Computed values

At the HSE06 level, S_F in rhombohedral yttrium oxyfluoride shows a distance from the S atom to its nearest neighbour, O (charge +5) of 1.54 Å, a displacement of the S atom from the lattice site (charge +5) of 2.25 Å, a distance from the S atom to its nearest neighbour, O (charge +1) of 1.72 Å and a displacement of the S atom from the lattice site (charge +1) of 0.67 Å.
At the HSE06 level, S_O in argutite (germanium dioxide) shows a distance from the S atom to its nearest neighbour, O (charge +2) of 1.65 Å, a displacement of the S atom from the lattice site (charge +2) of 0.58 Å, a distance from the S atom to its nearest neighbour, Ge (charge +1) of 2.17 Å, a displacement of the S atom from the lattice site (charge +1) of 0.10 Å, a distance from the S atom to its nearest neighbour, Ge (charge 0) of 2.11 Å and a displacement of the S atom from the lattice site (charge 0) of 0.30 Å.
According to HSE06, S on O's site in Dy2O3 (Ia-3) has a distance from the S atom to its nearest neighbour, O (charge +6) of 1.52 Å, a displacement of the S atom from the lattice site (charge +6) of 2.40 Å, a distance from the S atom to its nearest neighbour, O (charge +4) of 1.61 Å, a displacement of the S atom from the lattice site (charge +4) of 2.20 Å, a distance from the S atom to its nearest neighbour, O (charge +2) of 1.70 Å and a displacement of the S atom from the lattice site (charge +2) of 1.34 Å.
According to r²SCAN, S_O in ordered Hf0.5Zr0.5O2 (P21, monoclinic) (chemically ordered alloy, host site 2a with 2 Zr/1 Hf/1 O coordination, d_avg = 2.21 Å) has a distance from the S atom to its nearest neighbour, O (charge +4) of 1.59 Å and a displacement of the S atom from the lattice site (charge +4) of 1.21 Å.